SevenNet-l3i5 (machine-learned potential) predicts that neutral Ta_Mo in Ta4MoCr (P4/mmm, #123) (24-atom supercell, elemental reference states) has an energy of formation of 0.56 eV.